Simulation summary

crystal & symmetry & case & functional & remark & result \\
\hline
Ti2Pd2Zn2InAl & P-4m2 & - & PET-OMat-S (machine-learned potential) & - & single-crystal elastic constant C44 64.32 GPa; Poisson's ratio (Voigt–Reuss–Hill average) 0.370; speed of sound (longitudinal, polycrystalline) 4.665 km s⁻¹; v$_t$ (polycrystal) 2.119 km s⁻¹; θ$_D$ from elastic constants 282.1 K \\
Ge1 In1 Ni1 & F$\bar{4}$3m, #216 & - & DFT (PBEsol) & - & computed band-gap energy 0.00 eV \\
MnP-type WP & Pnma, #62 & (001) in-plane biaxial strain of +1.5% & PET-OMAD-S (machine-learned potential) & without LO-TO splitting & highest optical phonon frequency at Γ 429 cm-1 \\
V2Ir3Si & P4/mmm & - & TM & - & volume 13.3 A^3/atom \\